Computed values

LiTlIn2Se4 (space group R-3m) | HSE06 hybrid DFT | computed band gap: 0.98 eV
CLaN2O2Y (space group No. 14) | HSE06 hybrid DFT | computed band gap: 4.53 eV
Co2Ga4O9 (space group No. 165) | r2SCAN+U | computed band gap: 2.97 eV
CdO6PbTe (space group No. 150) | r2SCAN meta-GGA | computed band gap: 0.00 eV
F11H3O14Y14 (space group No. 146) | HSE06 hybrid DFT | computed band gap: 5.76 eV
As2Sb4Se3 (space group No. 12) | HSE06 hybrid DFT | computed band gap: 0.07 eV
Al16Cu16GeS15Te16 (space group No. 1) | B3LYP | computed band gap: 1.41 eV
Li6O2Te (space group No. 227) | HSE06 hybrid DFT | computed band gap: 4.18 eV
I4LiTl (space group No. 82) | HSE06 hybrid DFT | computed band gap: 2.07 eV
Au2Cd (space group No. 63) | r2SCAN meta-GGA | computed band gap: 0.00 eV
O4RhTa (space group No. 109), start: r²SCAN | GW (G0W0 from r2SCAN) | computed band gap: 2.25 eV
AlF3 (space group Fd-3m) | r2SCAN meta-GGA | computed band gap: 9.11 eV; vs experiment: AlF3 (R-3c): band gap 11.0 eV (approximate value)
CuGdGe24HP5Si32 (space group No. 1) | HSE06 hybrid DFT | computed band gap: 0.45 eV
As16B2Be7Si7 (space group No. 81) | HSE06 hybrid DFT | computed band gap: 1.49 eV
BiCe8O24Th3 (space group No. 156) | HSE06 hybrid DFT | computed band gap: 0.89 eV
Al3F5H4 (space group No. 15) | HSE06 hybrid DFT | computed band gap: 5.99 eV
AsBiO4 (space group No. 11) | DD-RSH-CAM with spin-orbit coupling | computed band gap: 5.50 eV
S16SnZn15 (space group No. 156) | r2SCANh | computed band gap: 1.80 eV
GaO6Sc3 (space group No. 148) | HSE06 hybrid DFT | computed band gap: 6.26 eV
CuO3V (space group No. 12) | HSE06 hybrid DFT | computed band gap: 2.18 eV
H5Lu4NO2 (space group No. 111) | HSE06 hybrid DFT | computed band gap: 3.51 eV
CaMgTe2 (space group No. 141) | r2SCAN+rVV10 | computed band gap: 1.95 eV
AuBi7Cu8P16Se48 (space group No. 5) | HSE06+D3 | computed band gap: 0.85 eV
O12Te2Ti3 (space group No. 163) | HSE06 hybrid DFT | computed band gap: 3.70 eV